Ga₂AlB₂As₅ (Cm) was studied in DFT (PBEsol), where its computed band gap equals 0.28 eV.